formula	symmetry	system	method	remark	result
COOH(ad) on a Ru(10-15) slab preloaded with 1.8 C5H4Et groups per nm²	-	A = 1.69 nm²	rev-vdW-DF2	this method missed its lab check on clean surfaces; the clean surface's cell may differ in width	adsorption energy relative to that on the clean surface (positive = destabilized) -0.10 eV
[GaI2(H2O)4]⁺ dissolved in water	-	octahedrally coordinated, singlet spin state	ωB97M-V/SMD//B3LYP-D4 with no outer waters	-	Wiberg bond order of the Ga–I bond 0.84; minimum Ga–water Wiberg bond order 0.33; maximum Ga–OH₂ Wiberg bond index 0.34
4H-silicon carbide	P63mc	defect pair of H at an interstitial site and an O-for-C substitution, 4H polytype, charge -1, on the C site with 4 Si at 1.89 Å, atom: O with 2 Si at 1.63 to 1.70 Å, part of the defect	HSE06 ΔSCF on r2SCAN geometries	such values missed their lab check	O 1s binding energy minus that of oxygen substituting for carbon in charge state +2 -3.61 eV
α-Al2O3	R-3c	Bi on Al's site, charge +1, spin 1/2, about C3 symmetry, nucleus: O with 4 Al at 1.83 to 2.00 Å, 4.2 Å from the atom with the most spin, mean of 3 alike	DD-PBE0 on HSE06 geometries	the sign means little, as η is near 1	¹⁷O quadrupole coupling constant -2.12 MHz